DFT results

DFT (r2SCAN) gives Sb substituting for Si at the (211) twin boundary in C11b WSi2 (substituting for Si 2.5 Å from the boundary plane, one solute atom per 0.85 nm²) (remark: not checked against measurements) a solute segregation energy, referenced to a substitutional site in bulk WSi₂ (negative values favour segregation) of -0.40 eV.

DFT (r2SCAN) predicts that Co substituting for Si at the coincidence interface of tetragonal WSi2(110) with Ti-terminated TiN(111) (substituting on the most compressed Si site, one solute atom per 0.71 nm², matched at 4:9 surface cells, rotated by 0.2°, TiN strained by 1.2% and 0.4%) (remark: not checked against measurements; an idealized interface, with no sites tried inside the TiN; may not be fully relaxed) has a solute segregation energy, referenced to a substitutional site in bulk WSi₂ (negative values favour segregation) of -0.26 eV.